Simulation summary

As measured, SiC (3C, F-43m) has a Debye temperature of 1200 K (quoted as acoustic-phonon Debye temperature, approximate). At the Tersoff (force field) level, wurtzite silicon carbide shows a Debye temperature from elastic wave velocities of 1135 K.

According to r2SCAN+SOC, tetragonal Au$_2$Ge (I4$_1$/amd, tetragonal) has a cell volume per atom of 19.5 Å³/atom.